First-principles data

compound  space group  case  functional  result  experimental value
trigonal Si3Ge2Sn  P3m1, no. 156  -  DFT-PBEsol  lattice constant a 4.033 Å; lattice constant c 9.895 Å  -
MgZn3S4  P3m1  As substituting for S (site 2 of 4), 6.25% As  DFT (r2SCAN)  lattice constant a 3.852 Å; lattice constant c 12.75 Å; mean distance from the doped site to its 4 nearest neighbours 2.416 Å; change in volume per atom 0.915 %  -
romarchite (tin monoxide)  -  -  rev-vdW-DF2  lattice constant a 3.846 Å; lattice constant c 4.845 Å  a = 3.79, c = 4.83 Å (romarchite)
tetragonal Rb2Sc2Bi2S  I4/mmm, no. 139  Sn replacing Bi (SnBi), 1 in 10  DFT-PBE  lattice constant a 5.029 Å; lattice constant c 18.86 Å; mean distance from the doped site to its 4 nearest neighbours 3.075 Å; change in volume per atom 0.339 %  -